First-principles data

Q: What does PBEsol+D3(BJ) give for a Zn dopant on an Al site (ZnAl) in AlBP2 (space group P-4m2) (1 in 8) (remark: doubtful: it includes the strain energy of another functional's geometry)?
A: The ΔE_sub is 0.69 eV.

Q: What does PBEsol give for an Al dopant on a Cd site (AlCd) (site 2 of 3) in ordered Mg0.4Cd0.6Te (space group Cm) (1 in 9)?
A: The ΔE_sub is 1.00 eV.

Task: estimate the optB88-vdW result for a Ni dopant on a Co site (NiCo) in As2Co2Cs (space group I4/mmm) (1 in 10) (remark: doubtful: it includes the strain energy of another functional's geometry).
Answer: ΔE_sub 0.20 eV

Q: What does PBE give for an In dopant on an Al site (InAl) in AlMg (space group R-3m) (1 in 16)?
A: The ΔE_sub is -0.10 eV.

Q: What does MACE-MPA-0 (machine-learned potential) give for a Ga dopant on an Al site (GaAl) in AlB4Ta (space group Pmmm) (1 in 4)?
A: The ΔE_sub is 1.89 eV.

Task: estimate the SevenNet-l3i5+D3(BJ) (machine-learned potential) result for a Zr dopant on a Sc site (ZrSc) (site 2 of 2) in AlN3ScY (space group P1) (1 in 4).
Answer: ΔE_sub 0.52 eV

Q: What does PBE give for Bi substituting for Sn in La2CaSnO6 (space group R-3) (1 in 4)?
A: The ΔE_sub is 2.87 eV.

Task: estimate the PBEsol result for a Sn dopant on a Si site (SnSi) in beta-K2SO4-type Ba2O4Si (1 in 4).
Answer: ΔE_sub 5.69 eV

Task: estimate the PBE result for a Fe dopant on a Mn site (FeMn) in B2Mn (space group P6/mmm) (1 in 8) (remark: doubtful: it includes the strain energy of another functional's geometry).
Answer: ΔE_sub 0.89 eV

Q: What does BLYP give for a B dopant on a C site (BC) (site 2 of 4) in C4NbSi3 (space group P3m1) (1 in 16) (remark: doubtful: it includes the strain energy of another functional's geometry)?
A: The ΔE_sub is 0.73 eV.

Q: What does PBEsol give for As substituting for Te in Cd5S3SeTe (space group R3m) (1 in 4)?
A: The ΔE_sub is 0.94 eV.

Q: What does PBEsol give for a Fe dopant on a Ga site (FeGa) (next to 2 As and 2 P) in Al2As3Ga2P (space group Pm) (1 in 8)?
A: The ΔE_sub is 1.97 eV.

Q: What does PBEsol give for Ba substituting for Rb (next to 4 As, 4 Ca, 4 Rb and 2 Sb) in Rb2Ca2AsSb (space group P4mm) (under +1.5% of biaxial strain in the (001) plane, 1 in 8)?
A: The ΔE_sub is 0.41 eV.

Q: What does PET-OMAD-S (machine-learned potential) give for an Al dopant on a Si site (AlSi) (next to 3 C) in CSi3 (space group R3m) (1 in 21)?
A: The ΔE_sub is -0.84 eV.

Task: estimate the r2SCAN result for an In dopant on a Sn site (InSn) in Ba2O6SnTi (space group Fm-3m) (1 in 4).
Answer: ΔE_sub 2.04 eV

Task: estimate the rev-vdW-DF2 result for an As dopant on a Se site (AsSe) (site 3 of 3) in ordered TiSe1.5Te0.5 (space group P3m1) (1 in 12).
Answer: ΔE_sub 1.42 eV